| Formula | Symmetry | Case | Functional | 2-atom average of the Zr net atomic charge (Bader) at 3.8 Å from the defect center [e] |
|---|---|---|---|---|
| monoclinic zirconium oxide | P2_1/c | defect pair of a native oxygen interstitial and a silicon substitutional on zirconium, charge state 0 | r2SCAN meta-GGA | 2.67 |